First-principles data

HSE06-D3(BJ)//r2SCAN+rVV10 predicts that the reaction Al* + 3 F* + 2 H2(g) → Al vacancy + AlH2F(g) + 2 HF(g) at a top Al atom (originally bonded to 2 O and 2 F) on amorphous Al2O3 with 7.2 F per nm² (1.11 nm² cell) (remark: r2SCAN+rVV10 missed its lab check on which materials etch; one patch of a glass that a learned potential made; the surface is metastable, as it has a lower form) has an overall reaction energy per removed atom of 6.32 eV.
LAK on r2SCAN geometries predicts that an O atom (bonded to 2 Ga and 1 Zn at 1.82 to 1.97 Å) in amorphous In-Ga-Zn oxide (In:Ga:Zn = 1:2:1) (defect-free, quenched sample 3) (remark: such values missed their lab check; a learned potential made the glass) has a ¹⁷O quadrupolar coupling constant C_Q of 5.09 MHz.
GGA-PBEsol predicts that Mg-substituted wurtzite ZnO (50% cation-site substitution) ((0001) film, biaxial strain ε = -2%, one Zn24Mg24O48 quasirandom cell, no domain walls) (remark: not checked against measurements) has an elastic constant C11 of 203 GPa, an elastic constant C12 of 120 GPa, an elastic constant C13 of 103 GPa, an elastic constant C33 of 219 GPa and an elastic constant C44 of 37 GPa.
B3LYP-D4/C-PCM with no outer waters predicts that the aqueous [Al(H3SiO4)(H2O)5]²⁺ ion (octahedral, singlet, ligand bound by 1 O, protonated at O ×3; ligand, in any protonation state: silicate) has an Al–ligand bond length (O donor) of 1.784 angstrom, a minimum Al–O(H2O) bond distance of 1.928 angstrom and a longest Al–O(aqua) distance of 1.950 angstrom.
DFT-LDA gives La,Ge-codoped polar orthorhombic (Pca2_1) Hf0.5Zr0.5O2 with La on 12.5% and Ge on 6.25% of the cation sites and compensating vacancies on 3.12% of the O sites (zero stress, single Hf13Zr13La4Ge2O62 SQS, single domain, axis 1 ∥ long axis, axis 3 ∥ P (fluorite reference)) (remark: not checked against measurements; the polar phase is strongly distorted) an elastic constant C11 of 301 GPa, an elastic constant C22 of 347 GPa, an elastic constant C33 of 338 GPa, an elastic constant C23 of 129 GPa, an elastic constant C13 of 104 GPa and an elastic constant C12 of 133 GPa.
HISS predicts that a complex of an O monovacancy and Nb substituting for Hf in baddeleyite-type HfO2 (at the O site with 4 Hf neighbors (average distance 2.20 Å), spin moment 1 μB in the -2 charge state and 2 μB in the -3 charge state, with the -3 charge state in a metastable structure) (remark: such values missed their lab check) has a Franck–Condon energy EFC in final charge state -2, from the ground-state geometry of initial charge state -3 of 0.86 eV, a Huang–Rhys factor on the q = -2 potential energy surface, starting from the q = -3 structure of 24, an effective vibrational quantum ħΩ at charge -2 along the generalized coordinate Q between charge states -2 and -3 of 28 meV and an effective vibrational quantum ħΩ at charge -3 along the generalized coordinate Q between charge states -2 and -3 of 28 meV.
r2SCAN+rVV10 predicts that polar orthorhombic ZrO2 (space group 29) with a cation-site Si fraction of 6.25% ((001) thin film under -1% biaxial strain, one quasirandom Zr30Si2O64 supercell) has a mean Born charge of silicon of 4.16 e, a mean Born charge of zirconium of 5.34 e and a mean Born charge of oxygen of -2.63 e.
r2SCAN+rVV10 on rescaled rev-vdW-DF2 geometries gives As in place of one Si atom in the top plane of the Si-terminated hexagonal MoSi2(10-11) surface (remark: the same calculation in rev-vdW-DF2 missed its lab check on pure metals) an E_form(As_Si) with respect to AsH3(g) − 3/2 H2(g) and solid Si of -1.43 eV and an energy of segregation from the corresponding site 4.5 Å deep to this site (negative if favorable) of -1.72 eV.